Sr2Zn2SnN4 (space group R-3m, rhombohedral) was studied in DFT-r2SCAN, where its magnetic moment equals 0.00 μB per atom.

BaTiN2 (space group P4/nmm, tetragonal) was studied in DFT-HSE06, where its magnetic moment equals 0.00 μB per atom.

Sc2Pt3Sn3 (space group P63/mcm, hexagonal) was studied in DFT-r2SCAN, where its magnetic moment equals 0.00 μB per atom.

ScNiAl5Si (space group R3m, rhombohedral) was studied in DFT-r2SCAN, where its magnetic moment equals 0.00 μB per atom.

KNdRu4P4 (space group C2/m) was studied in DFT-r2SCAN (remark: 4f moments left out), where its magnetic moment equals 0.00 μB per atom.

Within DFT-PBE, CaMnF5 (space group C2/c, monoclinic) is found to have a magnetic moment of 0.00 μB per atom.

CsRbZnBrCl3 (space group Pnma) was studied in DFT-r2SCAN, where its magnetic moment equals 0.00 μB per atom.

Pb2TiTcO6 (space group C2/m, monoclinic) was studied in DFT-HSE06, where its magnetic moment equals 0.00 μB per atom.